| compound | system | functional | remark | result |
|---|---|---|---|---|
| amorphous HfO2 with 6.7 OH per nm² | reaction [C6H6N]* + Hf(MeCp)2Me2 → Me* + [C6H6N]Hf(MeCp)2Me (Hf(MeCp)2Me2 = dimethylbis(methylcyclopentadienyl)hafnium) at a full inhibitor layer of aniline (bound by aniline + OH* → C6H6N* + H2O; 4.2 per nm²), less one molecule per cell,, 1.19 nm² cell | HSE06-D3(BJ)//r2SCAN+rVV10 | not checked against measurements; from a constrained structure, not a true saddle; one patch of a glass that a learned potential made | transition-state energy referenced to the reactants at infinite separation 0.95 eV; Ea from the adsorbed state 1.86 eV |
| a-SiO2 in the dried state (surface concentration of free OH: 1.4/nm²) with Si sites that are strained and exposed | reaction [C4H9S]* + HfCl4 → Cl* + [C4H9S]HfCl3 at a full inhibitor layer of butanethiol (bound by BuSH → C4H9S* + H*; 0.7 per nm²), slab cell with a surface area of 1.45 nm² | optB88-vdW//r2SCAN+rVV10 | not checked against measurements; one patch of a glass that a learned potential made; the slab has a lower form | transition-state energy referenced to the reactants at infinite separation 0.49 eV; Ea from the adsorbed state 1.54 eV; final-state energy with products adsorbed, relative to reactants at infinite separation -0.11 eV; ΔE_rxn (separated reactants → separated products) 0.83 eV |
| Ru(0001) (clean surface) | reaction RuO4 → RuO4* (between the inhibitors) at a full inhibitor layer of CF3COOH (bound by CF3COOH → C2O2F3* + ½ H2; 6.3 per nm²), slab cell with a surface area of 1.57 nm² | optB88-vdW//r2SCAN+rVV10 | not checked against measurements; the inhibitors move aside, over an unknown barrier; the top may be a constrained point on the way into the layer | transition-state energy referenced to the reactants at infinite separation 2.67 eV; Ea from the adsorbed state 2.99 eV |
| Mo(110) (clean surface) | reaction InMe3 → InMe2* + Me* (InMe3 = trimethylindium) at a full inhibitor layer of (dimethylamino)trimethylsilane (bound by SiMe3(NMe2) → SiC5H14N* + ½ H2; 2.0 per nm²), slab cell with a surface area of 1.54 nm² | rev-vdW-DF2//r2SCAN+rVV10 | not checked against measurements; the inhibitors move aside, over an unknown barrier; the top may be a constrained point on the way into the layer | transition-state energy referenced to the reactants at infinite separation 0.39 eV |
| amorphous Al2O3 with 7.2 OH per nm² | reaction O-H* + MoO2Cl2 → O-MoO2Cl* + HCl at a full inhibitor layer of tris(dimethylamino)(methyl)silane (bound by SiMe(NMe2)3 + H* → SiC5H15N2* + C2H7N; 1.8 per nm²), 1.11 nm² cell | optB88-vdW//r2SCAN+rVV10 | not checked against measurements; one patch of a glass that a learned potential made; other bonds change too; the slab has a lower form | transition-state energy referenced to the reactants at infinite separation -0.12 eV; Ea from the adsorbed state 1.16 eV; final-state energy with products adsorbed, relative to reactants at infinite separation -0.54 eV; ΔE_rxn (separated reactants → separated products) -0.18 eV |
| amorphous Si3N4 with 4.3 NH2 and 4.3 NH per nm² | reaction [C4H7O2]* + HfCl4 → Cl* + [C4H7O2]HfCl3 at a full inhibitor layer of butanoic acid (bound by nPrCOOH + NH2* → C4H7O2* + NH3; 4.3 per nm²), less one molecule per cell,, 1.16 nm² cell | r2SCAN+rVV10 | not checked against measurements; an unconfirmed saddle; its edge-sharing tetrahedra may be unusually reactive; one patch of a glass that a learned potential made; the slab has a lower form | transition-state energy referenced to the reactants at infinite separation 0.50 eV; Ea from the adsorbed state 1.99 eV |
| bare TiN(100) surface | reaction [C2H6N]* + Ru(dmbd)(CO)3 → [C2H6N]Ru(dmbd)(CO)2* + CO (Ru(dmbd)(CO)3 = tricarbonyl(2,3-dimethylbutadiene)ruthenium) at a full inhibitor layer of bis(dimethylamino)dimethylsilane (bound by SiMe2(NMe2)2 → SiC4H12N* + C2H6N*; 1.1 per nm²), slab cell with a surface area of 1.78 nm² | rev-vdW-DF2//r2SCAN+rVV10 | not checked against measurements; from a constrained structure, not a true saddle; its electronic state is in doubt | transition-state energy referenced to the reactants at infinite separation 1.31 eV; Ea from the adsorbed state 1.83 eV |
| bare W(110) | reaction [C6H13S]* + Hf(NMe2)4 → NMe2* + [C6H13S]Hf(NMe2)3 (Hf(NMe2)4 = tetrakis(dimethylamido)hafnium) at a full inhibitor layer of hexanethiol (bound by HexSH → C6H13S* + ½ H2; 6.1 per nm²), less one molecule per cell,, 1.48 nm² cell | optB88-vdW//r2SCAN+rVV10 | not checked against measurements; from a constrained structure, not a true saddle; the reference layer relaxed to a lower form | transition-state energy referenced to the reactants at infinite separation 6.14 eV; Ea from the adsorbed state 7.17 eV |